First-principles data

We ran r2SCAN with spin–orbit coupling on holes in HgCdS2 (space group P-4m2) (remark: The undoped crystal's own electrons and holes change the coefficient by 10 μV/K or more up to 10¹⁸ per cm³ at 600 K and up to 10¹⁹ at 900 K, and the second set's often at heavier doping and lower temperature too. Those values, of which some even have their sign reversed, hang on the gap, and on giving electrons and holes the same relaxation time. r2SCAN usually makes a gap too narrow. HSE06 gives these bands a gap of 1.22 eV) and found that its Seebeck coefficient at 600 K (doping 1e+18 per cm³) is 656 μV/K, its Seebeck coefficient at 600 K (doping 1e+19 per cm³) is 479 μV/K, its Seebeck coefficient at 600 K (doping 1e+20 per cm³) is 284 μV/K and its Seebeck coefficient at 600 K (doping 1e+21 per cm³) is 113 μV/K.
When electrons in the conduction band of CrO3 (space group Ama2) is calculated with HSE06 with spin–orbit coupling (remark: The electrons are so heavy that they may hop rather than move in bands, which the calculation assumes), the Seebeck coefficient at 600 K (doping 1e+18 per cm³) is -842 μV/K, the Seebeck coefficient at 600 K (doping 1e+19 per cm³) is -643 μV/K, the Seebeck coefficient at 600 K (doping 1e+20 per cm³) is -445 μV/K and the Seebeck coefficient at 600 K (doping 1e+21 per cm³) is -245 μV/K.
We ran HSE06 with spin–orbit coupling on electrons in the conduction band of Cd2OS (space group Cmc21) and found that its Seebeck coefficient at 600 K (doping 1e+18 per cm³) is -346 μV/K, its Seebeck coefficient at 600 K (doping 1e+19 per cm³) is -164 μV/K and its Seebeck coefficient at 600 K (doping 1e+20 per cm³) is -51 μV/K.
When electrons in the conduction band of ordered ZnSe0.25S0.75 (space group R3m) is calculated with r2SCAN with spin–orbit coupling, the Seebeck coefficient at 600 K (doping 1e+18 per cm³) is -367 μV/K, the Seebeck coefficient at 600 K (doping 1e+19 per cm³) is -181 μV/K and the Seebeck coefficient at 600 K (doping 1e+20 per cm³) is -57 μV/K.